Crystal; Case; Functional; Remark; Result
reaction MoOCl4(g) + 4/3 NH3(g) → Mo(s) + 1/6 N2(g) + NO(g) + 4 HCl(g); -; ωB97M-V with measured sublimation enthalpies; this method missed its lab check; heat of reaction at 298 K (ΔH) 2.94 eV
Al(N(CH3)2)3 adsorbed on Al/Sc-terminated Al3Sc(111) precovered with 5.4 I per nm²; slab cell with a surface area of 2.03 nm²; RPBE//rev-vdW-DF2; "the same calculation in rev-vdW-DF2 missed its lab check on clean surfaces; the surface itself rearranges"; E_ads (negative if bound) 1.66 eV